Calculated properties

Formula; Symmetry; System; Theory; Remark; Result
P21/c Hf0.5Zr0.5O2 with 3.12% of the cations replaced by Y and 3.12% by Ta; -; stress-free, one quasi-random Hf15Zr15YTaO64 cell; r2SCAN+rVV10; not checked against measurements; total energy difference with respect to the polar Pca2_1 polymorph -35.7 meV per formula unit
alpha-quartz SiO2; P3221; Mg on Si's site next to P on Si's site, charge 0, spin 1/2, about C1 symmetry, nucleus: Si with 4 O at 1.60 to 1.65 Å, 1.65 Å from the atom with the most spin; DD-PBE0 on HSE06 geometries; "HSE06, which gave the structure, may spread the hole too far; the isotropic part lacks core polarization"; "²⁹Si a_iso 39.0 MHz; anisotropic ²⁹Si hyperfine constant b (A∥ = a + 2b) -0.92 MHz"
AlAs; F-43m; (110) antiphase boundary, after sliding sideways from the ideal structure, under 3% tensile strain along the plane's normal, counting the work against that constant stress; PBEsol on r2SCAN geometries; not checked against measurements; fault energy per unit area 810 mJ/m²
Si–Si bond oxidation in SiH2(OH)-SiH2OH (Si cluster model) by aqueous HO2⁻; -; 3 further explicit waters, etchant at 1 mol/L, multistep oxidation; ωB97M-V/C-PCM//B3LYP-D4; this method missed its lab check; "Gibbs energy of activation at 25 °C taken as the largest increase from the reactants or any preceding minimum 32.3 kJ mol⁻¹; decadic logarithm of the Eyring–Polanyi rate per bond in s⁻¹ at 25 °C with etchant at 1 mol dm⁻³ 7.1"
amorphous oxide of In and Zn in the atomic ratio 1:3; -; "Zn atom (bonded to 4 O; to 5 O without the defect; 2.65 Å from the defect) at an O vacancy holding one H (charge -1; as H on metal; the missing O was bonded to 1 In and 3 Zn; nearest metals Zn at 1.5 Å, Zn at 1.7 Å, Zn at 1.8 Å, Zn at 2.6 Å and Zn at 2.9 Å)"; HSE06 on r2SCAN geometries; "such values missed their lab check; a learned potential made the glass; metals trap two of the electrons, and in HSE06 such forms are almost never as stable as charge +1"; ⁶⁷Zn NMR quadrupolar coupling parameter C_Q 19.9 MHz
a-In–Ga–Zn–O with cation ratio In:Ga:Zn = 3:1:1; -; "Ga atom (neighbours O at 1.81, 1.85, 1.87 and 1.95 Å; nearest metal In at 2.96 Å), defect-free, quenched sample 4"; LAK ΔSCF on r2SCAN geometries; "not checked against measurements; a learned potential made the glass"; gallium 2p core-level binding energy minus its mean value in the film without defects 0.53 eV
tetragonal (P42/nmc) ZrO2 with Ca on 6.25% of the cation sites and W on 6.25% of the cation sites; -; stress-free, one quasi-random Zr28Ca2W2O64 cell; HSE06; "the same calculation in r2SCAN+rVV10 missed its lab check; the tetragonal cell is distorted, and is tetragonal only on average"; "⟨ε^S⟩, static relative permittivity 44.0; smallest principal component of the clamped static dielectric tensor 21.5; intermediate principal static dielectric constant (strain-clamped) 47.2; ε_max^S (static, largest principal value) 63.2"
one K atom on a free-standing trigonal-prismatic (1H) TaS2 monolayer missing one S atom from its upper face; -; -; RPBE on rev-vdW-DF2 geometries; not checked against measurements; "ΔE‡ for downward passage through the sheet, relative to the landing site on the upper face 6.70 eV; bottom-to-top penetration barrier (Eb) from the as-landed adsorbed state 6.72 eV"
single antimony adatom at a close-packed step of Mo(110); -; -; RPBE; the same calculation in r2SCAN+rVV10 missed its lab check on barriers; "hopping activation energy on the upper side of the step, on the terrace 0.553 eV; barrier to adatom hopping along the ascending step edge, on the lower terrace side 0.447 eV; Ea for step descent by hopping (initial state at the upper step edge) 0.761 eV; additional step-edge barrier for hopping down, taken as descent saddle energy minus terrace saddle energy 0.441 eV; activation energy for step descent via the exchange mechanism, starting at the upper edge 0.965 eV; additional step-edge barrier for exchange descent, taken as descent saddle energy minus terrace saddle energy 0.645 eV"
H at an interstitial site in amorphous In-Ga-Zn oxide (In:Ga:Zn = 10:1:1 at. ratio); -; 177-atom sample no. 4; DD-PBE0; "a learned potential made the glass; the activation energy is too high, to judge by measurements"; long-range migration enthalpy Em from the ground-state site, q = +1 1.49 eV
reaction Ir(CH3C(O)CC(CH3)O)(acac)2* → Ir(acac)2* + CH3C(O)CC(CH3)O* on Ir(211); -; acac: acetylacetonate; rev-vdW-DF2; this method puts whole depositions too far uphill; ΔE_rxn (species adsorbed separately) -2.15 eV
interstitial oxygen in low-density amorphous InGaZnO4 (4.75 g/cm³); -; at a site where it rests at charge 0 as a peroxide ion, with O bonded to Zn at 2.01 Å, In at 2.25 Å, and O bonded to Ga at 1.90 Å, In at 2.27 Å; r2SCAN; "a learned potential made the glass; not checked against measurements, and a related check on crystals missed; a single hole may be bound too weakly; one site in one model; includes a lasting rearrangement of the glass; a lower form of another sort isn't counted"; "(0/−1) defect level below the bottom of the conduction band 0.65 eV; (−1/−2) defect level below the bottom of the conduction band 1.07 eV; (0/−1) defect level above the top of the valence band 0.83 eV; (−1/−2) defect level above the top of the valence band 0.41 eV"